Simulation summary

Formula & Case & Theory & Remark & pre-kick mean N-H bond length in the group [Å] & N-H distance at its nearest contact with the surface (before the kick) [Å] & net charge of the group from Bader analysis before the impulse [e] & Bader effective charge of the struck nitrogen atom before momentum transfer [e] \\
\hline
NH$_2$/NH-terminated a-Si$_3$N$_4$, reconstructed, then dosed with HF at 5.2 nm⁻² & recoil ejection of NH3 from the surface, centre-of-mass kick of NH$_3$ away from the surface along its normal, not covalently bonded, N lying 2.21 Å below the highest atom, 1.16 nm² cell, 0 K & r²SCAN & a learned potential made the glass & 1.02 & 2.05 & 0.04 & -1.25 \\